According to r2SCAN, Sr3Ca(O2)4 (I4/mcm) has an energy of formation of -2.10 eV/atom.